First-principles data

r2SCAN predicts that rhombohedral CaIrF₆ (R-3) has a bulk modulus divided by modulus of rigidity of 1.19, a longitudinal wave velocity of 2.55 km/s, a shear wave velocity of 1.60 km/s, a Debye velocity of 1.77 km/s, a Debye characteristic temperature of 213 K and a minimum lattice contribution to the thermal conductivity of 0.53 W m⁻¹ K⁻¹. r2SCAN predicts that orthorhombic Tb₂Ni₂Zn (Immm) (remark: metallic, and in good metals electrons carry most of the heat) has a bulk modulus divided by modulus of rigidity of 2.83, a longitudinal wave velocity of 3.90 km/s, a shear wave velocity of 1.91 km/s, a Debye velocity of 2.14 km/s, a Debye characteristic temperature of 243 K and a minimum lattice contribution to the thermal conductivity of 0.62 W m⁻¹ K⁻¹. r2SCAN gives BaAu6Si (R-3m) (remark: metallic, and in good metals electrons carry most of the heat) a bulk modulus divided by modulus of rigidity of 5.26, a longitudinal wave velocity of 3.02 km/s, a shear wave velocity of 1.18 km/s, a Debye velocity of 1.33 km/s, a Debye characteristic temperature of 141 K and a minimum lattice contribution to the thermal conductivity of 0.38 W m⁻¹ K⁻¹. r2SCAN predicts that tetragonal MgTi₄Ir₅ (P4/mmm) (remark: metallic, and in good metals electrons carry most of the heat) has a bulk modulus divided by modulus of rigidity of 2.26, a longitudinal wave velocity of 5.01 km/s, a shear wave velocity of 2.64 km/s, a Debye velocity of 2.96 km/s, a Debye characteristic temperature of 357 K and a minimum lattice contribution to the thermal conductivity of 0.95 W m⁻¹ K⁻¹.